Computed values

At the DFT-r2SCAN level, the (110) surface plane of L-Mg2NF (4.4 Å thin film) shows an EA of 3.93 eV.
According to PET-OMAD-S (machine-learned potential), TiTa2Nb2 (No. 12) has an average volume per atom of 17.3 Å³/atom.
At the optPBE-vdW level, a neutral Ga-site vacancy (V_Ga) (site 1 of 4) in In4Ga4P7As (No. 1) (32-atom cell, μi = μi(pure element)) (remark: doubtful: it includes the strain energy of another functional's geometry) shows an energy of formation of 3.15 eV.
At the MACE-MPA-0 (machine-learned potential) level, the (100) surface of GdTiO3 (Pnma) (8.4 Å film) shows an E_surf of 1.07 J/m^2.
According to PET-OMat-S (machine-learned potential), vanadium-site Mn (Mn_V) in V3S4 (No. 176) (1/12 substitution) (remark: doubtful: it relaxed to a cell whose proportions differ from the given one's by over 8%) has a substitution energy E_sub of 1.03 eV.
At the DFT-r2SCAN level, Zn-site Ga (Ga_Zn) in Ba4Au3Zn (No. 25) (1/4 substitution) shows a DOS near EF (about ±0.4 eV) of 0.734 states/eV per atom.
According to DFT-HSE06, the (110) surface plane of Nb5W3 (No. 123) (4.5 Å thin film) has a calculated energy band gap of 0.00 eV.
According to DFT-r2SCAN, Ge substituting for Sn (8-fold site) in Sr2AgSn5 (I4mm) (1 in 20) has a substitution energy E_sub of 0.07 eV.
According to DFT (LDA), Si substituting for In (site 8 of 8) in Mg2In4Ga (P1) (1 in 16) (remark: doubtful: it includes the strain energy of another functional's geometry) has a substitution energy E_sub of 0.68 eV.
At the r2SCAN+rVV10 level, a neutral Nb vacancy in NbRu2Fe (P4/mmm) (32-atom cell, from the pure elements) shows an energy of formation of 3.25 eV.
According to DFT-r2SCAN, the (101) surface plane of ThFe2Ge2 (No. 139) (11.3 Å thin film) has an E_vac − EF of 4.63 eV.
According to DFT-HSE06, Mn2CoNi3Au2N (No. 42) has a DOS near EF (about ±0.4 eV) of 0.235 states/eV per atom, a spin polarisation in the vicinity of the Fermi level of -9.92 % and a maximum atom-resolved spin moment of 3.657 μ_B.
At the DFT-r2SCAN level, AuGaS2 (No. 9) shows an electron effective mass of 0.39 m_e.
According to DFT-r2SCAN, a neutral Ca antisite on the Ba site (Ca_Ba) in Ba2CaAu3Sn4 (No. 115) (30 atoms per supercell) has a mean outward displacement of first-shell atoms from the defect site of -0.040 Å and a largest atomic shift in the host crystal of 0.283 Å.
At the r2SCAN+D3(BJ)-ATM level, Au-site Pd (Pd_Au) in BaMg2Au (No. 160) (1/8 substitution) shows a DOS near EF (about ±0.4 eV) of 0.657 states/eV per atom.
According to r2SCAN+SOC, a neutral Si-site vacancy (V_Si) (5-fold site) in La2Pt4GeSi3 (No. 115) (30 atoms per supercell) has a DOS near EF (about ±0.4 eV) of 0.464 states/eV per atom.